DFT results

Compound, Symmetry, System, Theory, Remark, Result, experimental value
GaAlSb2, F-43m, -, PBE+D3, doubtful: it includes the strain energy of another functional's geometry, E − E(P-4m2 ordering) -0.763 meV/atom, -
In3GaP4, P-4m2, (001) plane strained biaxially by +0.8%, GFN1-xTB (tight binding), -, atomic volume 25.4 Å³/atom, -
BaAl2PbO6, P4/mmm, at 1.5 GPa, PET-OMat-S (machine-learned potential), -, atomic volume 11.6 Å³/atom, -
Sc2InGaO6, R3, -, SevenNet-0 (machine-learned potential), -, atomic volume 11.8 Å³/atom, -
SrPbTi2O6, Pmm2, -, r2SCAN meta-GGA, doubtful: two programs disagree under PBEsol, m_h* (harmonic average over directions) 1.051 m_0, -
rock-salt TlBr, Fm-3m, on the lattice of TlI, DFT (PBEsol), -, calculated electronic band gap 2.32 eV, unstrained TlBr (Pm-3m): band gap 2.7 eV
Fe7Co, Im-3m, -, DFT (PBE), -, magnetization M 2.29 Bohr magnetons per atom, -
Cr3Mn3Ir2, P-6m2, -, SevenNet-l3i5 (machine-learned potential), without LO-TO splitting, highest phonon wavenumber at q = 0 (without LO–TO splitting) 262 cm⁻¹, -